Calculated properties

ωB97M-V//ωB97X-D3(BJ) run on the gas-phase dissociative electron attachment e⁻ + Ru(MeCp)(dmpd) → Ru(MeCp)⁻ + dmpd, dmpd: 2,4-dimethylpentadienyl (remark: not checked against measurements; a ground state's spin is unsure) finished: 0 K thermochemical threshold energy = 4.76 eV
B2GP-PLYP-D3(BJ)//ωB97X-D3(BJ) run on reaction NiHF(g) + e⁻ → NiF⁺(g) + H⁻(g) + e⁻ (remark: not checked against measurements) finished: 0 K thermochemical threshold energy = 11.45 eV
PBE0-D3(BJ)//ωB97X-D3(BJ) run on gas-phase ion-pair formation e⁻ + AlMe(OH) → Al(OH)⁺ + CH3⁻ + e⁻ (remark: not checked against measurements) finished: 0 K thermochemical threshold energy = 10.48 eV
CCSD(T)//ωB97X-D3(BJ) run on the gas-phase dissociative ionization e⁻ + TiFCl3 → TiCl3 + F⁺ + 2 e⁻ (remark: not checked against measurements; some of this molecule's thresholds have a large triples correction) finished: 0 K thermochemical threshold energy = 22.91 eV
B2GP-PLYP-D3(BJ)//ωB97X-D3(BJ) run on gas-phase EI fragmentation pathway RhCl₃ + e⁻ → RhCl₂ + Cl⁺ + 2e⁻ (remark: not checked against measurements; a ground state's spin is unsure) finished: 0 K thermochemical threshold energy = 15.13 eV
PBE0-D3(BJ)//ωB97X-D3(BJ) run on gas-phase EI fragmentation pathway SiH₂FI + e⁻ → SiH₂I + F⁺ + 2e⁻ (remark: not checked against measurements) finished: 0 K thermochemical threshold energy = 23.58 eV
ωB97M-V//ωB97X-D3(BJ) run on gas-phase EI fragmentation TaF₅(C₂H₄) + e⁻ → [TaF₄(C₂H₄)]⁺ + F + 2e⁻ (remark: not checked against measurements) finished: 0 K thermochemical threshold energy = 12.98 eV
CCSD(T)//ωB97X-D3(BJ) run on the gas-phase dissociative ionization e⁻ + MnS → Mn⁺ + S + 2 e⁻ (remark: not checked against measurements) finished: 0 K thermochemical threshold energy = 10.19 eV
r²SCAN-D4//ωB97X-D3(BJ) run on gas-phase dissociative electron attachment e⁻ + GeMe3(NSi2H6) → GeMe3 + NSi2H6⁻ (remark: not checked against measurements) finished: 0 K thermochemical threshold energy = 1.03 eV
r²SCAN-D4//ωB97X-D3(BJ) run on gas-phase EI fragmentation SiHBr + e⁻ → [SiBr]⁺ + H + 2e⁻ (remark: not checked against measurements) finished: 0 K thermochemical threshold energy = 10.36 eV
r²SCAN-D4//ωB97X-D3(BJ) run on gas-phase ion-pair formation e⁻ + Ru(C2Me2)(CO)3 → Ru(C2Me2)(CO)2⁻ + CO⁺ + e⁻, C2Me2: 2-butyne (remark: not checked against measurements) finished: 0 K thermochemical threshold energy = 14.14 eV
r²SCAN-D4//ωB97X-D3(BJ) run on gas-phase ion-pair formation e⁻ + AuMe3(PMe3) → AuMe2(PMe3)⁺ + CH3⁻ + e⁻ (remark: not checked against measurements) finished: 0 K thermochemical threshold energy = 8.22 eV
B2GP-PLYP-D3(BJ)//ωB97X-D3(BJ) run on gas-phase dissociative ionization e⁻ + MoCl4(PMe3)2 → MoCl3(PMe3)2⁺ + Cl + 2 e⁻ (remark: not checked against measurements) finished: 0 K thermochemical threshold energy = 9.16 eV
r²SCAN-D4//ωB97X-D3(BJ) run on dissociative electron capture by gaseous WClBr₂ to give WBr₂⁻ and atomic chlorine (remark: not checked against measurements; a ground state's spin is unsure) finished: 0 K thermochemical threshold energy = 2.50 eV
ωB97M-V//ωB97X-D3(BJ) run on gas-phase electron-impact dissociative ionization Ir(CO) + e⁻ → Ir⁺ + CO + 2e⁻ (remark: not checked against measurements; a ground state's spin is unsure) finished: 0 K thermochemical threshold energy = 11.35 eV
r²SCAN-D4//ωB97X-D3(BJ) run on gas-phase Br⁺ formation via e⁻ + SBr → S + Br⁺ + 2e⁻ (remark: not checked against measurements) finished: 0 K thermochemical threshold energy = 14.50 eV